Computed values

- amorphous Al2O3 with 7.2 OH per 100 Å² of surface, reaction O-H* + SiMe3(NEt2) → O-SiMe3* + HNEt2 (SiMe3(NEt2) = (diethylamino)trimethylsilane), 1.11 nm² cell: ωB97M-V//r²SCAN+rVV10 (remark: not checked against measurements; one patch of a glass that a learned potential made; the slab has a lower form) reaction energy with the products still adsorbed, referenced to the separated reactants -1.49 eV, net reaction energy with reactants and products at infinite separation -1.10 eV, reaction energy for desorption of the gaseous product 0.39 eV
- polar orthorhombic (Pca21) Hf0.5Zr0.5O2 with Sr on 3.12% of the cation sites and compensating vacancies on 1.56% of the O sites, (111) film at -2% biaxial strain, one quasi-random Zr16Hf15SrO63 cell: r2SCAN meta-GGA (remark: not checked against measurements) calculated band gap (counting any defect levels) 4.1 eV
- single Cu adatom at an A-type step on Cu(111) with Ta in every other edge site: transition-state theory on PBEsol with r²SCAN+rVV10's prefactor (remark: the same calculation in r2SCAN+rVV10 missed its lab check on barriers; the added element's arrangement is assumed; the prefactor is assumed, and may be tenfold off; only a scale, as the barrier is under 3 kT) rate constant k(100 °C) per path for descent of the step by the exchange mechanism 1.7e+11 s⁻¹, rate constant k(250 °C) per path for descent of the step by the exchange mechanism 3.4e+11 s⁻¹, rate constant k(400 °C) per path for descent of the step by the exchange mechanism 5.1e+11 s⁻¹
- perovskite-phase SrSnO3, (001) film at -2% biaxial strain, space group P21/m, pseudocubic axes a ≤ b: PBEsol on r²SCAN+rVV10 geometries (remark: not checked against measurements) average a-axis dynamical effective charge of oxygen -2.23 e, avg. O Born effective charge (BEC, bb component) -2.24 e, site-averaged BEC of O along c -2.32 e